At the r2SCAN on RPBE geometries level, Ni-site Co impurity at the edge dislocation (b = 1/2⟨110⟩) in Ni (nickel) (Fm-3m) (slip vector 1/2⟨110⟩ on (111), line sense along ⟨112⟩, one defect per 8.7 Å of dislocation length) (remark: this method missed its lab check) shows an Eb to the dislocation, positive if attractive of 0.06 eV. According to rev-vdW-DF2//r2SCAN+rVV10, the reaction BH* → B* + H* (decomposition of an adsorbed fragment; the group's H moves to a surface Si atom that is two bonds from its site) bridging the two atoms of one dimer (Si and Si) on otherwise clean Si(001)-2×1 (2.36 nm² cell) (remark: r2SCAN+rVV10 missed its lab check on barriers) has an activation energy Ea of 1.63 eV and an activation energy of the reverse reaction of 0.96 eV. According to r²SCAN, nickel interstitial migration in WN (tungsten mononitride) (Pm-3m) has a QTAIM charge of Ni in the ground-state configuration of 1.04 e, a Ni magnetic moment in the lowest-energy configuration of 1.35 Bohr magnetons, a ΔV_rel (ground state) of 6.7 Å3 and a closest Ni-N contact in the lowest-energy structure of 2.05 angstrom. At the CCSD(T)//PBE0-D3(BJ) level, the gas-phase reaction NiCp2 + HF → NiCpF + CpH (remark: not checked against measurements; the program warned about an electronic state) shows a ΔH_rxn at 298 K of 91.6 kJ/mol. At the r2SCAN-D4//ωB97X-D3(BJ) level, the gas-phase dissociative ionization e⁻ + SiMe(OMe) → Si(OMe) + CH3⁺ + 2 e⁻ (remark: not checked against measurements) shows a 0 K thermochemical threshold energy of 13.07 eV. According to transition-state theory on optB88-vdW//r2SCAN+rVV10, the reaction MoCl5 → MoCl4* + Cl* at a full inhibitor layer of 3-hexyne (bound by hexyne + H* → C6H11*; 2.7 per nm²) on amorphous MoO3 with 4.1 OH/nm² (model of the native oxide on Mo) (supercell area 1.46 nm², p_gas = 10 Pa) (remark: not checked against measurements; a product has no bond to the surface, and might desorb; a surface atom is drawn up, over an unknown barrier; an unconfirmed saddle; may be too low, as electrons probably enter the slab's coarsely sampled conduction band; one patch of a glass that a learned potential made; the product can fall back, so it assumes a further step that takes 1 s; with estimated vibrations) has a log10 of the site-normalised net rate (s⁻¹) at 250 °C, parallel reactions not considered of 2.6, a log10 of the site-normalised net rate (s⁻¹) at 400 °C, parallel reactions not considered of -1.2 and a log10 of the site-normalised net rate (s⁻¹) at 550 °C, parallel reactions not considered of -3.6. At the LAK on r2SCAN geometries level, a Ga atom (neighbours O at 1.82, 1.82 and 1.86 Å; nearest metal Zn at 2.93 Å; 1.79 Å from the defect) at an O vacancy (charge +1; the missing O was bonded to 1 In and 2 Ga; nearest metals Ga at 1.8 Å, Ga at 1.9 Å, In at 2.7 Å, Zn at 3.4 Å and In at 3.5 Å) in amorphous In-Ga-Zn-O (In:Ga:Zn = 1:3:2) (remark: not checked against measurements; a learned potential made the glass; the isotropic part lacks core polarization; this form is never the stable one in HSE06) shows a Ga-69 isotropic HFCC of 805 MHz, a ⁶⁹Ga hyperfine tensor principal component with the smallest absolute value of 753 MHz, an intermediate-magnitude principal component of the gallium-69 hyperfine interaction of 756 MHz and a principal ⁶⁹Ga HFCC (largest in magnitude) of 906 MHz. According to ωB97M-V//ωB97X-D3(BJ), the gas-phase dissociative electron attachment e⁻ + InCl3(CO) → InCl2(CO)⁻ + Cl (remark: not checked against measurements) has a 0 K thermochemical threshold energy of 0.61 eV.